DFT results

compound, system, method, remark, average reaction energy from zero to this coverage [eV]
"(2×1)-reconstructed Ge(100) with OH/H-capped dimers (one of each per dimer, every OH on the same side of the row) after OH→F exchange of 1.6 per nm²", "reaction OH(surface) + 1/2 F2(g) → F(surface) + 1/2 O2(g) + 1/2 H2(g), in-plane supercell area: 1.28 nm2", RPBE//r2SCAN+rVV10, r2SCAN+rVV10 missed its lab check on metals, -0.66